compound, case, theory, remark, ΔE of reaction with adsorbates at infinite separation [eV]
splitting of adsorbed O2 into 2 adsorbed oxygen atoms on the ruthenium (0001) surface carrying 5.9 CH3 species per square nanometer, 1.02 nm² cell, RPBE//rev-vdW-DF2, not checked against measurements; an adsorbed state may be short-lived, -3.17
surface reaction Si3H8_ads → SiH3SiH2_ads + SiH3_ads at the Si/Ti-terminated (0001) surface of Ti5Si3, -, optB88-vdW//rev-vdW-DF2, not checked against measurements; the program warned about an electronic state, -2.00